Calculated properties

When MgCu2In2S5 (Cm) (+3% biaxial strain in the (010) plane) is calculated with PET-OMAD-S+D3(BJ) (machine-learned potential), the lowest optical phonon at the zone centre (negative if imaginary) is 44.58 cm⁻¹.